Simulation summary

- Be₄CuPd in F-43m, spin-orbit: if heavy: DFT (r2SCAN) ρ(300 K) for 8 nm × 8 nm wire (r2SCAN, SOC-corrected where applicable) 19.3 μΩ-cm
- Sc₂BSe in P6₃/mmc, spin-orbit: if heavy: DFT (r2SCAN) ρ(300 K) for 8 nm × 8 nm wire (r2SCAN, SOC-corrected where applicable) 52.0 μΩ-cm
- Al₂Y₄O in I4/mmm: DFT (r2SCAN) ρ(300 K) for 8 nm × 8 nm wire (r2SCAN, SOC-corrected where applicable) 146.3 μΩ-cm, τ_Drude (300 K, r2SCAN, SOC-corrected where applicable) 17.0 fs, ρph(77 K) from Ziman's formula (r2SCAN, with any SOC correction) 20.05 μΩ-cm, Drude plasma frequency from r2SCAN, SOC-corrected where applicable 1.60 eV, relative temperature coefficient of the electron-phonon resistivity, d(ln ρ)/dT, at 300 K 0.358 % per K, r2SCAN electrical resistivity anisotropy ratio (max/min, including any SOC correction) 1.54
- Sc3Se4 in Pm-3m, spin-orbit: if heavy: DFT (r2SCAN) ρ(300 K) for 8 nm × 8 nm wire (r2SCAN, SOC-corrected where applicable) 43.8 μΩ-cm
- Zn₁₂CuLa in Fm-3c, spin-orbit: if heavy: DFT (r2SCAN) ρ(300 K) for 8 nm × 8 nm wire (r2SCAN, SOC-corrected where applicable) 62.6 μΩ-cm
- ScCa₂N₂ in P-3m1, spin-orbit: if heavy: DFT (r2SCAN) ρ(300 K) for 8 nm × 8 nm wire (r2SCAN, SOC-corrected where applicable) 24.0 μΩ-cm
- CrP (chromium phosphide) in P-6m2, spin-orbit: if heavy: DFT (r2SCAN) ρ(300 K) for 8 nm × 8 nm wire (r2SCAN, SOC-corrected where applicable) 32.3 μΩ-cm
- NiCo2S4 in Fd-3m, spin-orbit: if heavy: DFT (r2SCAN) ρ(300 K) for 8 nm × 8 nm wire (r2SCAN, SOC-corrected where applicable) 60.3 μΩ-cm
- GaY₄S₃ in I4/mmm, spin-orbit: if heavy: DFT (r2SCAN) ρ(300 K) for 8 nm × 8 nm wire (r2SCAN, SOC-corrected where applicable) 56.7 μΩ-cm
- GaBe₈Co in R-3m, spin-orbit: if heavy: DFT (r2SCAN) ρ(300 K) for 8 nm × 8 nm wire (r2SCAN, SOC-corrected where applicable) 42.5 μΩ-cm
- NaCaB4C4 in I422, spin-orbit: if heavy: DFT (r2SCAN) ρ(300 K) for 8 nm × 8 nm wire (r2SCAN, SOC-corrected where applicable) 42.6 μΩ-cm
- Al17P6 in P-4m2, spin-orbit: if heavy: DFT (r2SCAN) ρ(300 K) for 8 nm × 8 nm wire (r2SCAN, SOC-corrected where applicable) 29.3 μΩ-cm, phonon-limited mass resistivity at 300 K 57.8 μΩ cm g/cm³
- RuZr₃C in P4/mmm, spin-orbit: if heavy: DFT (r2SCAN) ρ(300 K) for 8 nm × 8 nm wire (r2SCAN, SOC-corrected where applicable) 62.9 μΩ-cm
- Cr₉C₇N₂ in P-6m2, spin-orbit: if heavy: DFT (r2SCAN) ρ(300 K) for 8 nm × 8 nm wire (r2SCAN, SOC-corrected where applicable) 12.8 μΩ-cm
- Zr2CN in R-3m, spin-orbit: if heavy: DFT (r2SCAN) ρ(300 K) for 8 nm × 8 nm wire (r2SCAN, SOC-corrected where applicable) 26.9 μΩ-cm
- Nb2CAs MAX phase in P63/mmc, spin-orbit: if heavy: DFT (r2SCAN) ρ(300 K) for 8 nm × 8 nm wire (r2SCAN, SOC-corrected where applicable) 25.8 μΩ-cm
- AlTcMoB₂ in Cmcm, spin-orbit: if heavy: DFT (r2SCAN) ρ(300 K) for 8 nm × 8 nm wire (r2SCAN, SOC-corrected where applicable) 30.4 μΩ-cm
- LiPd2Be15 in P3m1: DFT (r2SCAN) ρ(300 K) for 8 nm × 8 nm wire (r2SCAN, SOC-corrected where applicable) 30.2 μΩ-cm, τ_Drude (300 K, r2SCAN, SOC-corrected where applicable) 23.0 fs, ρph(77 K) from Ziman's formula (r2SCAN, with any SOC correction) 0.65 μΩ-cm, Drude plasma frequency from r2SCAN, SOC-corrected where applicable 3.74 eV, relative temperature coefficient of the electron-phonon resistivity, d(ln ρ)/dT, at 300 K 0.513 % per K, r2SCAN electrical resistivity anisotropy ratio (max/min, including any SOC correction) 2.40
- CaCoAl4As2 in R-3m, spin-orbit: if heavy: DFT (r2SCAN) ρ(300 K) for 8 nm × 8 nm wire (r2SCAN, SOC-corrected where applicable) 39.9 μΩ-cm